Computed values

According to r2SCAN with HSE06 band edges, Sn_{Bi} in tetragonal Cu2BiLaO2Se2 [P4mm] (optimal growth conditions for forming the defect) has an E_f(q = 0, E_F = E_VBM) of 2.24 eV and an E_f(q = -1, E_F = E_VBM) of 2.25 eV. At the r2SCAN+rVV10 level, V_{Se}⁰ in monoclinic Sb2AsSe2 [C2/m] (Se-rich chemical potentials, position 4i, (x, y, z) = (0.33, 0, 0.42)) shows an energy of formation with atoms fixed at their unrelaxed positions of 1.88 eV and a change in net magnetic moment of 0.0 μB.